Computed values

According to r2SCAN, Ba<sub>6</sub>NiAg<sub>3</sub> (space group P2<sub>1</sub>/c) has a Fermi-level density of states of 0.69 per eV per atom.